Computed values

| Compound | Space group | Case | Theory | Remark | Result |
|---|---|---|---|---|---|
| monoclinic TiPtAg2 | No. 11 | - | r2SCAN+rVV10 | - | DOS near E_F (about ±0.2 eV) 0.490 states/eV per atom |
| orthorhombic CoPtAgCu | No. 25 | - | DFT-r2SCAN | - | DOS near E_F (about ±0.2 eV) 0.539 states/eV per atom; average v_F 4.876 10⁵ m/s; electron spin polarization in an energy window around E_F -43.70 %; polycrystalline shear modulus in the Voigt-Reuss-Hill approximation 46.39 GPa; VRH Young's modulus 127.4 GPa; largest atomic spin magnetic moment 2.188 μ_B |
| HfPdCu | I4mm | -1.5% biaxial strain in the (110) plane, other dimensions held | DFT-HSE06 | - | DOS near E_F (about ±0.2 eV) 0.280 states/eV per atom; average v_F 6.598 10⁵ m/s; strain energy 9.380 meV per atom; ⟨σ_∥⟩ (tension positive) -6.507 GPa |
| CrB-type MnB | - | +1.6% biaxial strain in the (010) plane, other dimensions held | DFT (LDA) | - | DOS near E_F (about ±0.2 eV) 0.450 states/eV per atom; average v_F 3.006 10⁵ m/s; electron spin polarization in an energy window around E_F 3.09 % |
| orthorhombic MnFe2Al3 | No. 65 | at 6 GPa | WC | - | DOS near E_F (about ±0.2 eV) 0.926 states/eV per atom; electron spin polarization in an energy window around E_F -68.38 %; largest atomic spin magnetic moment 2.031 μ_B |
| rocksalt NbC | - | +3.38% shear strain between [110] and [001] | WC | doubtful: the differences between the cells may be largely numerical noise or rounding | DOS near E_F (about ±0.2 eV) 0.362 states/eV per atom; average v_F 8.035 10⁵ m/s |
| CuAl6 | I4/mmm | -0.75% biaxial strain in the (001) plane | DFT-PBEsol | - | DOS near E_F (about ±0.2 eV) 0.363 states/eV per atom; strain energy 0.605 meV per atom; ⟨σ_∥⟩ (tension positive) -0.927 GPa |
| tetragonal FeRh2In3 | No. 123 | - | DFT-r2SCAN | not the ground state | DOS near E_F (about ±0.2 eV) 0.489 states/eV per atom; electron spin polarization in an energy window around E_F -30.06 %; polycrystalline shear modulus in the Voigt-Reuss-Hill approximation 42.34 GPa; VRH Young's modulus 115.2 GPa; C11 165.7 GPa; C12 143.5 GPa |
| tetragonal MgPt4PdSb | No. 123 | -1.5% biaxial strain in the (001) plane | DFT-HSE06 | - | DOS near E_F (about ±0.2 eV) 0.244 states/eV per atom |
| CrRhAu | P4/nmm | - | LDA (VWN) | not the ground state; doubtful | DOS near E_F (about ±0.2 eV) 1.077 states/eV per atom |
| ZrNbGe | P4/nmm | - | DFT (LDA) | - | DOS near E_F (about ±0.2 eV) 0.414 states/eV per atom |
| orthorhombic Sc2MnCuSi4 | No. 38 | - | vdW-DF2 | - | DOS near E_F (about ±0.2 eV) 0.504 states/eV per atom |
| hexagonal LiBi | No. 194 | - | DFT-r2SCAN | doubtful | DOS near E_F (about ±0.2 eV) 0.368 states/eV per atom |
| orthorhombic ScCo | No. 63 | - | MVS | - | DOS near E_F (about ±0.2 eV) 0.888 states/eV per atom; average v_F 1.725 10⁵ m/s |
| trigonal IrAgCu2Al4 | No. 156 | +1.6% uniaxial strain along [0001] | rSCAN | - | DOS near E_F (about ±0.2 eV) 0.222 states/eV per atom |
| trigonal Cu2MnAlO4 | No. 164 | - | DFT-PBEsol | - | DOS near E_F (about ±0.2 eV) 0.222 states/eV per atom; electron spin polarization in an energy window around E_F -93.87 %; largest atomic spin magnetic moment 1.962 μ_B |
| orthorhombic FeNi5 | No. 65 | +1.5% uniaxial strain along [001] | DFT-r2SCAN | - | DOS near E_F (about ±0.2 eV) 0.697 states/eV per atom; electron spin polarization in an energy window around E_F -59.88 %; largest atomic spin magnetic moment 3.094 μ_B |
| WPd | P4/nmm | - | SCAN | - | DOS near E_F (about ±0.2 eV) 0.993 states/eV per atom; average v_F 2.943 10⁵ m/s |
| delafossite PdCoO2 | R-3m | -1% uniaxial strain along [0001] | DFT-HSE06 | - | DOS near E_F (about ±0.2 eV) 0.075 states/eV per atom; strain energy 1.864 meV per atom; uniaxial stress (tension positive) -5.889 GPa |
| trigonal WSn4C5 | No. 156 | - | DFT-HSE06 | - | DOS near E_F (about ±0.2 eV) 0.153 states/eV per atom |
| orthorhombic Ni2Te | No. 63 | on the lattice of Ni2Se | DFT-r2SCAN | - | DOS near E_F (about ±0.2 eV) 0.938 states/eV per atom |
| orthorhombic Sn2BAs | No. 63 | - | DFT (LDA) | - | DOS near E_F (about ±0.2 eV) 0.430 states/eV per atom |
| TiPt5P | P4/mmm | +3% biaxial strain in the (001) plane, other dimensions held | DFT-r2SCAN | - | DOS near E_F (about ±0.2 eV) 0.640 states/eV per atom; ⟨σ_∥⟩ (tension positive) 13.29 GPa |
| orthorhombic MnSnPAs | No. 24 | - | DFT-r2SCAN | not the ground state | DOS near E_F (about ±0.2 eV) 0.509 states/eV per atom; electron spin polarization in an energy window around E_F -23.31 %; largest atomic spin magnetic moment 3.674 μ_B |